Compound, Space group, Functional, Result
lead-zinc melilite (Pb2ZnSi2O7), -, r²SCAN, "electrons per atom (filled shells, Si 3p) 0.9; band centre from the valence band top (filled shells, Si 3p) -4.57 eV; electrons per atom (filled shells, O 2p) 5.1; band centre from the valence band top (filled shells, O 2p) -2.87 eV"
MnNiCuIn, F-43m, r²SCAN, "electrons per atom (filled shells, Mn 3d) 5.6; band centre from the Fermi level (filled shells, Mn 3d) -3.13 eV; electrons per atom (filled shells, Ni 3d) 9.0; band centre from the Fermi level (filled shells, Ni 3d) -1.77 eV; electrons per atom (filled shells, Cu 3d) 9.7; band centre from the Fermi level (filled shells, Cu 3d) -3.48 eV"
Zr3Cu4Sn4, I-42m, r²SCAN, "electrons per atom (filled shells, Zr 4d) 3.2; band centre from the Fermi level (filled shells, Zr 4d) -2.24 eV; electrons per atom (filled shells, Cu 3d) 9.6; band centre from the Fermi level (filled shells, Cu 3d) -3.68 eV; electrons per atom (filled shells, Sn 5s) 1.4; band centre from the Fermi level (filled shells, Sn 5s) -7.63 eV"
Ba4Bi3ScO12, Im-3m, r²SCAN, "electrons per atom (filled shells, Ba 5p) 5.9; band centre from the Fermi level (filled shells, Ba 5p) -12.41 eV; electrons per atom (filled shells, Bi 6s) 1.2; band centre from the Fermi level (filled shells, Bi 6s) -9.32 eV; electrons per atom (filled shells, Bi 6p) 1.1; band centre from the Fermi level (filled shells, Bi 6p) -5.33 eV"
ordered Ba2.5Sr2.5Mg, C2/m, r²SCAN, "electrons per atom (filled shells, Ba 5p) 6.0; band centre from the Fermi level (filled shells, Ba 5p) -14.65 eV"
Sc4RhPd2In, R-3m, r²SCAN, "electrons per atom (filled shells, In 5s) 1.3; band centre from the Fermi level (filled shells, In 5s) -5.96 eV; electrons per atom (filled shells, In 5p) 2.8; band centre from the Fermi level (filled shells, In 5p) -2.29 eV"
Y4SiTe3, P2/c, r2SCAN+rVV10, "electrons per atom (filled shells, Te 5p) 4.6; band centre from the Fermi level (filled shells, Te 5p) -4.23 eV"
ordered CaIrIn1.5Ga0.5, Cm, r²SCAN, "electrons per atom (filled shells, Ir 5d) 8.3; band centre from the Fermi level (filled shells, Ir 5d) -2.29 eV; electrons per atom (filled shells, In 5s) 1.2; band centre from the Fermi level (filled shells, In 5s) -5.75 eV; electrons per atom (filled shells, In 5p) 2.3; band centre from the Fermi level (filled shells, In 5p) -2.97 eV"
Zr2Ni2P3, C2/m, r²SCAN, "electrons per atom (filled shells, Zr 4d) 3.2; band centre from the Fermi level (filled shells, Zr 4d) -3.15 eV; electrons per atom (filled shells, Ni 3d) 8.9; band centre from the Fermi level (filled shells, Ni 3d) -2.54 eV; electrons per atom (filled shells, P 3p) 3.8; band centre from the Fermi level (filled shells, P 3p) -4.52 eV"
Rb2PdBr2Cl2, Pmm2, r2SCAN+rVV10, "electrons per atom (filled shells, Cl 3p) 5.6; band centre from the valence band top (filled shells, Cl 3p) -2.28 eV"
NaSn(C2O4)F·H2O, P-1, r2SCAN+rVV10, "electrons per atom (filled shells, C 2p) 1.9; band centre from the valence band top (filled shells, C 2p) -7.04 eV; electrons per atom (filled shells, O 2p) 4.8; band centre from the valence band top (filled shells, O 2p) -4.01 eV; electrons per atom (filled shells, F 2p) 5.6; band centre from the valence band top (filled shells, F 2p) -4.15 eV"
SrCuPuS3, Cmcm, r²SCAN, "electrons per atom (filled shells, Cu 3d) 9.7; band centre from the valence band top (filled shells, Cu 3d) -2.73 eV; electrons per atom (filled shells, Pu 6d) 2.2; electrons per atom (filled shells, Pu 5f) 5.4; band centre from the valence band top (filled shells, Pu 5f) -0.88 eV; electrons per atom (filled shells, S 3p) 4.9"